Formula & System & Method & Result \\
\hline
HfSTe & sheet, two layers, parallel, S over Te & DFT-PBE & density of states within about 0.2 eV of the Fermi level 0.313 states/eV per atom \\
FeBr2 & nanosheet, parallel-stacked bilayer, Br on top of Fe & DFT (LDA) & density of states within about 0.2 eV of the Fermi level 1.250 states/eV per atom; spin polarisation near the Fermi level -100 %; largest spin moment on one atom 3.330 μB \\
TaS2 & nanosheet, 2L, parallel orientation, S eclipsing S & DFT (LDA) & density of states within about 0.2 eV of the Fermi level 0.536 states/eV per atom \\
TaSe2 & sheet & r2SCAN+rVV10 & density of states within about 0.2 eV of the Fermi level 0.765 states/eV per atom \\
PtNiSe2 & nanosheet & DFT (LDA) & density of states within about 0.2 eV of the Fermi level 0.634 states/eV per atom \\
VS2 & nanosheet, bilayer, 180° twist, S on top of V & DFT-PBEsol & density of states within about 0.2 eV of the Fermi level 0.667 states/eV per atom; spin polarisation near the Fermi level -14.09 %; largest spin moment on one atom 0.516 μB \\
PtSeTe & nanosheet, 2L, parallel orientation, Te eclipsing Te & PBE+D3(BJ) & density of states within about 0.2 eV of the Fermi level 0.224 states/eV per atom; binding energy of the two layers 0.706 J/m² \\
NbS2 & sheet, two layers, parallel, S over Nb & PBE+D2 & density of states within about 0.2 eV of the Fermi level 0.580 states/eV per atom \\
HfSeTe & nanosheet & DFT-PBE & density of states within about 0.2 eV of the Fermi level 0.220 states/eV per atom \\
PtClBr & nanosheet, bilayer, 180° twist, Br on top of Pt & r2SCAN+rVV10 & density of states within about 0.2 eV of the Fermi level 2.012 states/eV per atom \\
ZrTe2 & nanosheet, two stacked monolayers, same orientation, tellurium above deeper-lying tellurium & DFT-PBE & density of states within about 0.2 eV of the Fermi level 0.313 states/eV per atom \\
CoI2 & sheet, two layers, turned 180°, I over I & rev-vdW-DF2 & density of states within about 0.2 eV of the Fermi level 0.805 states/eV per atom; spin polarisation near the Fermi level 98.33 %; largest spin moment on one atom 0.902 μB; binding energy of the two layers 0.210 J/m² \\
TiSe2 & nanosheet & optB88-vdW & density of states within about 0.2 eV of the Fermi level 0.226 states/eV per atom \\
Ge2P2Te & nanosheet, bilayer, 180° twist, P on top of P & PBE+D3 & density of states within about 0.2 eV of the Fermi level 0.250 states/eV per atom \\
NbOS & nanosheet, bilayer, 180° twist, O on top of S & PBE+D3(BJ) & density of states within about 0.2 eV of the Fermi level 1.194 states/eV per atom; binding energy of the two layers 0.340 J/m² \\
In2Te3 & nanosheet, bilayer, 180° twist, Te on top of Te & PBEsol+D3 & density of states within about 0.2 eV of the Fermi level 0.451 states/eV per atom \\
NbSe2 & nanosheet, two monolayers stacked with a 180° twist, selenium over hollow sites & PBE+D3(BJ) & density of states within about 0.2 eV of the Fermi level 0.863 states/eV per atom; binding energy of the two layers 0.612 J/m² \\
Ti2Te2P & nanosheet, bilayer, 180° twist, Te on top of Te & DFT (LDA) & density of states within about 0.2 eV of the Fermi level 0.475 states/eV per atom \\
B2S2Te & sheet, two layers, turned 180°, S over S & DFT-PBE & density of states within about 0.2 eV of the Fermi level 0.290 states/eV per atom \\
SiTe2 & sheet, two layers, turned 180°, Te over Te & DFT-PBEsol & density of states within about 0.2 eV of the Fermi level 0.453 states/eV per atom \\
CrPI & sheet, two layers, parallel, P over a hollow & DFT (LDA) & density of states within about 0.2 eV of the Fermi level 0.661 states/eV per atom; spin polarisation near the Fermi level 70.72 %; largest spin moment on one atom 2.112 μB; binding energy of the two layers 0.392 J/m² \\
CoO2 & nanosheet, parallel-stacked bilayer, O on top of Co & r2SCAN+rVV10 & density of states within about 0.2 eV of the Fermi level 0.657 states/eV per atom; spin polarisation near the Fermi level -99.42 %; largest spin moment on one atom 0.725 μB \\
HfTe2 & nanosheet & PBE+D3(BJ) & density of states within about 0.2 eV of the Fermi level 0.291 states/eV per atom \\
GaSb & nanosheet, parallel-stacked bilayer, Sb on top of Ga & rev-vdW-DF2 & density of states within about 0.2 eV of the Fermi level 0.406 states/eV per atom; binding energy of the two layers 0.454 J/m² \\